First-principles data

According to RPA, on RPBE's structures, AlZnSr(001) [C2/m, monoclinic] (sites: 1) has an adsorption energy of N in the RPA of -1.12 eV.

At the an optimally tuned hybrid (PBE-based, with a spin-orbit correction) level, orthorhombic Bi2SiO5 [Cmc2_1, orthorhombic] shows a calculated excess of the least direct gap over the band gap, by the optimally tuned hybrid of 0.06 eV.

According to the study of doping limits (r2SCAN+rVV10, against HSE06's band edges), Ge3TeSe2 [C2/m, monoclinic] has a n-type doping limit below the conduction-band bottom of 0.32 eV.

According to r2SCANh, RhCd8Ag16Si7O32 [P1, triclinic] (remark: the magnetic order is undecided) has a largest atomic moment of 0.44 μB and a magnetisation of 0.01 T.